Crystal	Space group	Theory	Distance to the next valence band [eV]
C12H10Cl2N6S2Zn	C2/c	r²SCAN+rVV10	0.00
Ca4ReN5	I4	r²SCAN	0.00
SrYAuTe3	Cmcm	r²SCAN+rVV10	0.05
C8H8AgF3N4O3S	P-1	r²SCAN+rVV10	0.48
Pb3Si2B6O16	P-1	r²SCAN	0.15
Pb2SeI2	R-3m	r²SCAN+rVV10	0.88
RbCaAs	P4/nmm	r²SCAN+rVV10	0.00
C11H8N2	P-1	r²SCAN+rVV10	0.01
Rb3Br2Cl	Immm	r²SCAN+rVV10	0.00
KNa2TlI4	P2/m	r²SCAN+rVV10	0.57
schafarzikite-type zinc antimonite	-	r²SCAN	0.00
Cs3CaHg2F9	P-3m1	r²SCAN	0.00
YAgSiS4	P2_1/m	r²SCAN	0.15
formic acid (CH2O2)	-	r²SCAN+rVV10	0.00
C16H18Br2N2Zn	P2_1/m	r²SCAN+rVV10	0.00
C13H8Cl4N2	P-1	r²SCAN+rVV10	0.17